[optB86b-vdW] LiNbFeSn (F-43m), under biaxial strain of -0.5% in the (001) plane: computed energy gap = 0.63 eV
[HSE06] MnNi₂In₃ (P4/mmm): computed energy gap = 0.00 eV
[PBEsol] Cs₂TiF₂I₄ (C2/m): computed energy gap = 0.73 eV
[HSE06] CsPbI₃ (Cmcm): computed energy gap = 3.14 eV